Simulation summary

| compound | case | functional | remark | result |
|---|---|---|---|---|
| pre-reaction complex of the gas-phase reaction MoO2Br2 + Si(OCH3)(OSiH3)3 → MoO2(CH3O)Br + SiBr(OSiH3)3 | singlet; second reactant: a molecular model of a methoxy group; surface modeled: silica | ωB97X-D3(BJ) | - | d(Mo–Br) for the bond broken by the reaction 2.50 angstrom; Mayer bond order of the Mo–Br bond broken in the reaction 0.95; d(Si–O) for the bond broken by the reaction 1.65 angstrom; Mayer bond order of the Si–O bond broken in the reaction 0.99; Mo–O distance (bond formed in the reaction) 2.34 angstrom; Mayer bond index of the Mo-O bond that the reaction creates 0.20 |
| encounter complex for gas-phase conversion of MoO2Br2 and AlCl3 into MoO2BrCl and AlBrCl2 by ligand exchange | multiplicity = 1 | ωB97X-D3(BJ) | - | d(Mo–Br) for the bond broken by the reaction 2.36 angstrom; Mayer bond order of the Mo–Br bond broken in the reaction 1.18; d(Al–Cl) for the bond broken by the reaction 2.17 angstrom; Mayer bond order of the Al–Cl bond broken in the reaction 0.85; Mo–Cl distance (bond formed in the reaction) 2.85 angstrom; Mayer bond index of the Mo-Cl bond that the reaction creates 0.38 |
| transition structure for formation of MoH(O)2Br and SiH3SiH2Br via gas-phase ligand exchange of MoO2Br2 with Si2H6 | singlet pathway | ωB97X-D3(BJ) | - | length of the breaking Mo–Br bond 2.63 angstrom; Mo–Br Mayer BO (bond being broken) 0.60; length of the breaking Si–H bond 1.74 angstrom; Si–H Mayer BO (bond being broken) 0.37; length of the forming Mo–H bond 1.77 angstrom; Mayer's bond order for the nascent molybdenum-hydrogen bond 0.52 |
| product adduct of MoH(O)2Br and SiBr(NH2)3 resulting from the gas-phase reaction between MoO2Br2 and SiH(NH2)3 | singlet; second reactant: a molecular model of a hydride on nitride; surface modeled: silicon nitride | ωB97X-D3(BJ) | - | d(Mo–Br) for the bond broken by the reaction 4.98 angstrom; Mayer bond order of the Mo–Br bond broken in the reaction 0.00; d(Si–H) for the bond broken by the reaction 2.54 angstrom; Mayer bond order of the Si–H bond broken in the reaction 0.06; Mo–H distance (bond formed in the reaction) 1.72 angstrom; Mayer bond index of the Mo-H bond that the reaction creates 0.85 |
| an intermediate of the gas-phase ligand exchange MoO2Br2 + AlI3 → MoO2BrI + AlBrI2 | singlet, with both the old and the new bonds | ωB97X-D3(BJ) | - | d(Mo–Br) for the bond broken by the reaction 2.70 angstrom; Mayer bond order of the Mo–Br bond broken in the reaction 0.57; d(Al–I) for the bond broken by the reaction 2.59 angstrom; Mayer bond order of the Al–I bond broken in the reaction 0.67; Mo–I distance (bond formed in the reaction) 2.77 angstrom; Mayer bond index of the Mo-I bond that the reaction creates 0.77 |
| the transition state of the gas-phase abstraction MoO2Br2 + CH3 → MoO2Br + CH3Br | doublet path | ωB97X-D3(BJ) | - | length of the breaking Mo–Br bond 2.39 angstrom; Mo–Br Mayer BO (bond being broken) 0.98; length of the forming C–Br bond 2.43 angstrom; Mayer's bond order for the nascent carbon-bromine bond 0.38 |
| gaseous MoO2Br | - | PBE0-D3(BJ) | - | Mo-Br bond length (central atom to ligand) 2.402 angstrom; Mo-O bond length (central atom to ligand) 1.671 angstrom; IAO charge on the central Mo 1.38 e; q(Mo) from Bader analysis, central atom 2.10 e |
| the gas-phase insertion MoO2Br2 + SiF2 → MoO2(SiBrF2)Br | - | ωB97X-D3(BJ) | a species has a lower, rearranged form | distance in the product between the formerly bonded Mo and Br atoms 3.79 angstrom; product Mayer bond order for the broken molybdenum–bromine bond 0.07; length of the newly formed Mo–Si bond in the product 2.54 angstrom; Mayer bond order of the new Mo-Si bond in the product 0.90; length of the newly formed Si–Br bond in the product 2.19 angstrom; Mayer bond order of the new Si-Br bond in the product 1.21 |